Q: What does r²SCAN+rVV10 give for NiIn2(100) in Fddd, #70 (7.9-Å-thick slab)?
A: The specific surface energy is 1.05 J/m².

Task: estimate the hybrid DFT (HSE06) result for Ba2IrCuS4O2 in C2/m, #12.
Answer: calculated E_gap 0.00 eV

Task: estimate the DFT (r2SCAN) result for Zn substituting for Al (next to 6 Al, 4 Co and 4 Cu) in CoNi2Cu2Al5 in P4mm (1 in 20).
Answer: average DOS within approximately ±0.4 eV of the Fermi level 0.317 states/eV per atom, spin polarisation near the Fermi level 2.16 % and maximum spin magnetic moment on a single atom 0.716 μ_B

Q: What does hybrid DFT (HSE06) give for neutral V_Mg (site 1 of 3) in Mg3Ga2O6 in R3m, #160 (supercell size: 33 atoms, reference: pure elements) (remark: doubtful: it includes the strain energy of another functional's geometry)?
A: The E_form is 9.85 eV.